First-principles data

With r2SCAN meta-GGA, we obtain for Zn2InTaN4 in Pmn21 a C44 of 55.9 GPa, a C55 of 57.4 GPa and a C66 of 63.2 GPa. With r²SCAN+rVV10, we obtain for Cu₃P₄S₃I₃ in Pnma, #62 a mean Bader basin volume V_Bader of Cu of 15.9 Å3, a mean Bader basin volume V_Bader of P of 19.2 Å3, a mean Bader basin volume V_Bader of S of 28.6 Å3 and a mean Bader basin volume V_Bader of I of 40.5 Å3. With r2SCAN meta-GGA, we obtain for YCo₂AlC in Cmcm, #63 a Drude plasma frequency of 3.21 eV, a root-mean-square Fermi velocity of 3.25 ×10⁵ m/s, a resistivity–mean free path product (ρλ) of 16.4 ×10⁻¹⁶ Ω m², an ω_p,min of 2.82 eV, a maximum plasma frequency of 3.68 eV and a ρλ along the most favorable axis of 12.6 ×10⁻¹⁶ Ω m². Calculations on Na₂DySbTe₄ in P2/m, #10 with r²SCAN+rVV10 (remark: 4f levels left out) yield an energy above the hull (EAH) of 5 meV/atom, a mass per unit volume of 5.61 g/cm^3 and a formation energy E_f calculated with spin–orbit coupling (SOC) of -1.031 eV atom⁻¹. Calculations on Zn₂InGa₆ in P4/mmm, #123 with r2SCAN meta-GGA yield an E_form of 0.1 eV atom⁻¹. With r2SCAN meta-GGA, we obtain for MgCrRh₆ in P4/mmm, #123 a Cr quadrupolar coupling constant C_Q (absolute value) of 2.35 MHz and a highest pure quadrupole resonance frequency of chromium of 1.18 MHz. With r2SCAN meta-GGA, we obtain for HfFeAl₂ in Pnma, #62 a mean Bader basin volume V_Bader of Hf of 15.7 Å3, a mean Bader basin volume V_Bader of Fe of 25.2 Å3 and a mean Bader basin volume V_Bader of Al of 11.2 Å3. With r2SCAN meta-GGA, we obtain for Sr₃Ag₄Sn₇ in C2/m, #12 a Drude plasma frequency of 3.67 eV, a root-mean-square Fermi velocity of 6.43 ×10⁵ m/s, a resistivity–mean free path product (ρλ) of 25.2 ×10⁻¹⁶ Ω m², an ω_p,min of 2.71 eV, a maximum plasma frequency of 4.25 eV and a ρλ along the most favorable axis of 19.2 ×10⁻¹⁶ Ω m².